[B3LYP] LaYTa2O8 (space group C2): calculated maximum bandgap in the neighbourhood of the Fermi energy = 5.931 eV, calculated energy separation between the highest filled and lowest empty states = 5.931 eV
[revPBE] FeB-type HfSi (space group Pnma), (001) surface, 10.4 Å film: vacuum work function = 3.92 eV
[SevenNet-0 (machine-learned potential)] Sr2RuNbO6 (space group I4/m), neutral Nb-on-Sr antisite, 30-atom cell, from the pure elements: defect formation energy = 3.26 eV
[PBE0] 4H-ZnS (space group P63mc), (11-20) surface, 7.6 Å film: CBM depth below vacuum = 2.67 eV; vs experiment: ZnS (cubic, F-43m): electron affinity = 3.9 eV (298 K)
[DFT (PBE)] indium(III) nitride, (11-20) slab, slab thickness = 3.5 Å: ionization potential = 5.58 eV
[PBE0@PBE] ordered WS0.5Se1.5 (space group P-3m1), neutral vacant Se site (site 3 of 3), 36-atom supercell (remark: doubtful): calculated maximum bandgap in the neighbourhood of the Fermi energy = 1.326 eV
[MACE-MPA-0 (machine-learned potential)] ordered Si0.875Ge0.125 (space group P-43m): polycrystalline transverse sound velocity = 4.201 km s⁻¹, elastic Debye temperature θD = 505.9 K
[DFT (PBE)] Sc2Ni2Sn (space group P4/mbm), (100) surface, 3.6 Å film: surface energy γ = 1.41 J/m2
[LAK] rock-salt cadmium sulphide (space group Fm-3m), (001) slab, slab thickness = 10.8 Å: ionization potential = 5.50 eV; vs experiment: CdS (P63mc): ionisation energy = 7.21 eV
[DFT (PBEsol)] cubic BaF2 (space group Fm-3m), Y substituting for Ba, 1 in 8: unit-cell parameter a = 6.094 Å, doped-site bond distance d_avg, averaged over the 8 nearest neighbours = 2.313 Å, relative change in volume per atom = -4.031 %
[DFT (PBE)] Pt3Au2Cu (space group C2/m), (100) surface, 12.9 Å film: avg. NN distance rNN = 2.701 Å, height difference between the highest and lowest nuclei in the film = 11.58 Å, minimum distance between any two atoms = 2.654 Å
[DFT (PBEsol)] ScGaN2 (space group P3m1), (11-20) surface, 8.5 Å film: calculated bandgap energy = 1.82 eV
[DFT (PBEsol)] CdSe2O5 (space group C2/c): calculated bandgap energy = 3.04 eV
[DFT (PBEsol)] lithium niobite (space group P6_3/mmc), (11-20) slab, slab thickness = 5.8 Å: ionization potential = 2.87 eV
[DFT (PBE)] Cu2AgNi (space group P2_1/m), Cu-site Li (next to 9 Cu and 3 Ni), doped with 25% lithium: electronic DOS in a window of about ±0.4 eV centered on the Fermi energy = 0.571 states/eV per atom
[HSE06 hybrid DFT] ordered PbTe0.25S0.25Se0.5 (space group P4mm), (110) slab, slab thickness = 15.4 Å: ionization potential = 4.58 eV
[DFT (PBEsol)] vacancy-ordered double perovskite cesium hexaiodostannate, (111) slab, slab thickness = 20.9 Å (remark: doubtful: it includes the strain energy of another functional's geometry): surface energy γ = 0.06 J/m2
[DFT (PBEsol)] tin(IV) sulfide (space group Fdd2): orientationally averaged effective hole mass (harmonic average) = 0.549 m₀
[DFT (PBEsol)] tungsten mononitride (space group P6_3/mmc), (10-10) slab, slab thickness = 4.9 Å: electronic DOS in a window of about ±0.4 eV centered on the Fermi energy = 0.454 states/eV per atom
[r2SCAN meta-GGA] wurtzite indium(III) phosphide, (11-20) slab, slab thickness = 10.4 Å: CBM depth below vacuum = 3.86 eV; vs experiment: InP (cubic, F-43m): electron affinity = 4.4 eV
[DFT (PBEsol)] tetragonal tungsten disilicide: unit-cell parameter a = 3.206 Å, c-axis length = 7.828 Å; vs experiment: a = 3.21, c = 7.829 Å (tetragonal)
[r2SCAN meta-GGA] Na2H (space group P-3m1), neutral vacant Na site, H-rich environment, 27 atoms per supercell: defect formation energy = 0.07 eV
[DFT (PBE)] ordered InAl0.5Ga0.5O3 (space group R3), neutral vacant Ga site, 40-atom supercell: average outward displacement of the defect's nearest neighbors = 0.211 Å, max. displacement of host atoms = 0.262 Å
[PBE+D3(BJ)] WSSe (space group R3m), nanosheet, 1L nanosheet: cleavage energy Ecl = 0.59 J/m2